DFT results

Compound  Space group  System  Functional  ¹⁷O nuclear quadrupole coupling e²Qq/h [MHz]  net spin within the atom's Voronoi cell [electrons]
monoclinic HfO2  P21/c  Y on Hf's site next to Zr on Hf's site, charge +1, spin 1, about C1 symmetry, nucleus: O with 3 Hf at 2.08 to 2.36 Å and 1 O at 2.27 Å, 2.67 Å from the atom with the most spin  r2SCAN on HSE06 geometries  -6.17  0.493